Calculated properties

Compound, Symmetry, System, Method, Remark, Electron band mass [m0], experiment
10H-ZnS, -, under biaxial strain of -1.6% in the (0001) plane, r2SCAN, -, 0.20, unstrained ZnS (hexagonal (C6v)): electron mass 0.28 m_e (single crystal)
ordered Ge0.5Si0.5O2, No. 4, -, PBE, -, 0.59, -
spinel Y2CdS4, -, at 0.5 GPa, r2SCAN, -, 0.26, -
LiMnO2, No. 13, at 6 GPa, PBE, -, 1.66, -
ordered Ge0.5Si2.5N4, No. 82, under biaxial strain of +4.5% in the (100) plane, r2SCAN+D3(BJ)-ATM, -, 0.56, -
Ba2ZnTeO6, Fm-3m, "+2% biaxial strain in the (001) plane, other dimensions held", PBEsol, -, 0.17, -
ordered GaP0.2As0.8, No. 160, -, LDA, -, 0.03, -
KLaSn2O6, No. 123, -, PBEsol, -, 0.17, -
MgHg3Zn4S8, No. 6, "ε = +2.25% along [100], all other strain components zero", PBEsol, -, 0.10, -
NaICl2, R-3m, -, SCAN, -, 1.07, -
KI, Fm-3m, at 4.5 GPa, LDA, -, 0.43, "KI (NaCl structure, Fm-3m) at ambient pressure: electron mass 0.398 m_e (band mass, not polaron mass)"
TiSiO4, No. 216, -, BLYP, -, 3.86, -
HfSiN2O, No. 8, -, PBE, -, 1.14, -
BaPbZrSnO6, No. 99, -, PBE, -, 0.44, -
AlN, -, under biaxial strain of -1% in the (10-10) plane, revPBE+D3(BJ), -, 0.33, -
2H-MoTe2, No. 194, uniaxially strained by +3.6% along [1-100], LDA, -, 0.49, -
ordered Hf0.4Zr0.6O2, No. 166, at 2 GPa, PBEsol, -, 0.84, -
YPb2TaO6, Amm2, "+4.5% uniaxial strain along [010], other dimensions held", PBE, -, 0.48, -
RbKLa2S4, No. 12, -, PBE, doubtful, 0.71, -
KY2CuS4, No. 63, under biaxial strain of +0.5% in the (001) plane, PBE, doubtful: the differences between the cells may be largely numerical noise or rounding, 0.69, -
Cu2InAlSe4, No. 164, -, PBEsol, -, 0.13, -
rhombohedral CsGeCl3, -, -, PBE+D3, -, 0.31, -
ordered KCl0.5Br0.5, No. 123, at 4.5 GPa, SCAN, -, 0.39, -
Sb2O3, Fd-3m, +0.5% biaxial strain in the (001) plane, rev-vdW-DF2, -, 0.57, -
YAlN2, No. 115, -, WC, -, 0.29, -
Mg3CdS4, P-43m, -4.5% biaxial strain in the (111) plane, LDA, -, 0.23, -
WMoSeSTe2, No. 156, uniaxially strained by -1.6% along [11-20], rev-vdW-DF2, doubtful, 0.54, -
rhombohedral GeSe, R3m, -, mBJ, -, 0.31, -
HfSnO4, No. 11, using the HfTiO4 cell parameters, LDA, -, 0.51, -
SrCaSn2O6, No. 51, "Pmma ordered phase, 67% dissimilar pairs", r2SCAN+D3(BJ), -, 0.36, -
2H-CuScO2, No. 194, -, PBE, -, 1.07, -
HAlO2, No. 205, -, PBE, -, 0.38, -